Simulation summary

Q: What does r²SCAN+rVV10 give for a surface F atom (bonded to Al of the adsorbate; 0.7 Å below the adsorbate-free surface's top heavy atom) beside reacted AlMe2Cl (split into CH3AlClF (with F from the slab, on F) and CH3 (on Si)) on (2×1)-reconstructed Si(100) surface with each dimer atom capped by one F (at a coverage of 0.85/nm²) (remark: other products may be lower)?
A: The bond length F-Al (to the adsorbate) is 1.69 Å.

Task: estimate the transition-state theory on rev-vdW-DF2//r²SCAN+rVV10 result for tricarbonyl(trimethylenemethane)ruthenium adsorbed on a full inhibitor layer of (dimethylamino)trimethylsilane (bound by SiMe3(NMe2) + H* → SiC3H9* + C2H7N; 2.0 per nm²) on β-Si3N4(0001) surface terminated with 6.0 OH nm⁻² and 6.0 NH nm⁻² (lateral cell area 1.50 nm², under 10 Pa of gas) (remark: not checked against measurements; the slab has a lower form; with estimated vibrations).
Answer: log10 of the equilibrium fractional coverage by the intact molecule, ignoring reactions (250 °C) -11.0

Q: What does r²SCAN-D4//ωB97X-D3(BJ) give for gaseous GeBr⁻ (triplet, anion of: bromogermylidyne radical) (remark: the singlet is spin-contaminated, so the true gap is probably about twice this)?
A: The electronic energy of the singlet relative to the triplet is 0.21 eV.

Q: What does r2SCAN give for substitutional Sb on the N site at the (10-10) IDB* in GaN (space group P6_3mc) (charge state 0) (remark: not checked against measurements)?
A: The segregation energy (on the site nearest the fault plane, negative if bound) is 0.181 eV and the segregation energy (on the lowest site near the fault, negative if bound) is -0.043 eV.

Q: What does r2SCAN give for an O atom (bonded to 2 In and 2 Ga at 1.95 to 2.28 Å) in amorphous In-Ga mixed oxide with a molar In-to-Ga ratio of 1:5 (quenched sample no. 1, free of defects) (remark: such values missed their lab check; a learned potential made the glass; the sign means little, as η is near 1)?
A: The quadrupole coupling C_Q of ¹⁷O is 1.95 MHz and the field-gradient asymmetry η is 0.97.

Task: estimate the non-spin-polarized r²SCAN+rVV10//rev-vdW-DF2 result for the bond scission of adsorbed SiH2 that gives SiH* and H* on iridium (211) (remark: the same calculation in rev-vdW-DF2 missed its lab check; these minima needn't be the lowest).
Answer: forward barrier from the local minimum just before the transition state 0.046 eV and reverse barrier from the local minimum just after the transition state 1.528 eV

Task: estimate the ωB97X-D3(BJ) result for gaseous V(O)H2 (name: dihydridooxovanadium).
Answer: Hirshfeld charge on the V atom 0.57 e, Hirshfeld charge on the O atom -0.30 e, Hirshfeld charge on each H atom -0.13 e, Hirshfeld spin population on the V atom 1.09, Hirshfeld spin population on the O atom -0.08 and Hirshfeld spin population on each H atom -0.01

Q: What does r²SCAN+rVV10 give for 1,4-di-tert-butyl-1,4-diazabutadiene adsorbed on α-cristobalite SiO2(101) with 4.9 single silanols per nm² (adsorbed as the whole molecule, 0.61 per square nanometre)?
A: The deformation energy of the surface is 0.27 eV, the deformation energy of the adsorbate is 0.05 eV, the interaction energy of the deformed adsorbate and surface is -1.43 eV and the nonlocal dispersion term of the adsorption energy is -0.49 eV.

Q: What does r2SCAN give for an O vacancy with added H near the interface of SiO2 on the polar faces of 4H-SiC (0.9 Å from interface 1 on the amorphous SiO2 side, Si-face (0001) 4H-SiC/SiO2 interface) (remark: one site in one model; the passivant doesn't stay bonded at the defect; not checked against measurements)?
A: The passivation reaction energy (negative if exothermic) exchanging atoms with H2 molecules (Fermi level at mid-gap of 4H-SiC) is 0.03 eV.

Task: estimate the transition-state theory on RPBE with r²SCAN+rVV10's prefactor result for a single Ir adatom on bare NiAl(110) (remark: the same calculation in r2SCAN+rVV10 missed its lab check on barriers).
Answer: rate per path of hopping in the easiest direction (25 °C) 130 s⁻¹, rate per path of hopping in the easiest direction (100 °C) 15000 s⁻¹, rate per path of hopping in the easiest direction (250 °C) 3.4e+06 s⁻¹ and rate per path of hopping in the easiest direction (400 °C) 7e+07 s⁻¹

Q: What does r2SCAN give for Pd interstitial migration in TiSi2 (space group Fddd) (lattice constants ordered as a < b < c)?
A: The Bader charge of Pd (in the lowest state) is -2.10 e, the magnetic moment of Pd (in the lowest state) is 0.0 μB, the relaxation volume (in the lowest state) is 26.1 Å³, the shortest Pd-Si distance (in the lowest state) is 2.21 Å and the shortest Pd-Ti distance (in the lowest state) is 2.64 Å.

Task: estimate the transition-state theory on ωB97M-V//PBE0-D3(BJ) result for the gas-phase reaction Pb(NMe2)4 → PbH(NMe2)3 + MeN=CH2 (remark: not checked against measurements; spin-contaminated).
Answer: log10 of the high-pressure rate constant in s⁻¹ (200 °C) -3.1, log10 of the high-pressure rate constant in s⁻¹ (300 °C) 0.0 and log10 of the high-pressure rate constant in s⁻¹ (400 °C) 2.3

Task: estimate the ωB97M-V/C-PCM//B3LYP-D4 result for the aqueous cleavage of the Si-Si bond of SiF-Si at a corner of a ten-atom cage cut from silicon and capped with H, as on a (111) face (a cluster model of silicon) by F⁻ (plus 3 explicit H2O, etchant conc. 1 M, proceeding associatively) (remark: this method missed its lab check; no saddle was found, so a constrained structure stands in for it).
Answer: Gibbs energy of the second transition state relative to the separated reactants (Si-Si breaks, 25 °C) 63.1 kJ/mol and Gibbs energy of the third transition state relative to the separated reactants (Si-O forms, 25 °C) 66.4 kJ/mol

Task: estimate the ωB97M-V//ωB97X-D3(BJ) result for the gas-phase dissociative electron attachment e⁻ + ZnFI → ZnI⁻ + F (remark: not checked against measurements).
Answer: thermochemical threshold energy at 0 K 2.76 eV

Q: What does ωB97M-V without VV10//ωB97X-D3(BJ) give for gaseous Ga(vinyl)3 (name: trivinylgallium) (remark: not checked against measurements)?
A: The mean static electronic polarizability is 15.5 Å³.

Task: estimate the r2SCAN result for an O atom (bonded to 1 Ga and 2 Zn; 3.95 Å from the defect) at interstitial H (charge +1; as a hydroxyl; nearest metals Ga at 2.3 Å, Ga at 2.3 Å, Zn at 2.5 Å, In at 2.9 Å and In at 3.0 Å) in reduced-density amorphous InGaZnO4 (ρ = 5.53 g cm⁻³) (remark: not checked against measurements; a learned potential made the glass; includes a lasting rearrangement of the glass; without the cell's charged background, about 0.2 eV higher per unit of positive charge; with the core hole its sign may differ).
Answer: initial-state O 1s binding-energy shift (relative to its element's mean in the defect-free film) -0.21 eV and initial-state O 1s binding-energy shift (relative to the same atom without the defect) -0.07 eV